DFT results

zinc-blende GaP [F-43m], Si on Ga's site next to Si on Ga's site, charge 0 | r2SCAN (remark: such values missed their lab check, which had only other elements; one k-point can split like atoms by about 0.3 eV) | initial-state P 2p core-level shift ΔE<sub>B</sub> with respect to the perfect crystal for the atom at 4.4 Å from the defect centre -0.01 eV | initial-state Ga 2p core-level shift ΔE<sub>B</sub> with respect to the perfect crystal for the atom at 4.6 Å from the defect centre 0.15 eV | initial-state chemical shift of the Ga 2p binding energy with respect to the defect-free host, averaged over 2 atoms located 4.9 Å from the center of the defect -0.23 eV | initial-state Ga 2p core-level shift ΔE<sub>B</sub> with respect to the perfect crystal for the atom at 5.3 Å from the defect centre -0.24 eV